r²SCAN+rVV10 gives monoclinic CuCdBS3 [Cc] a net magnetization of 0.0 μB/atom.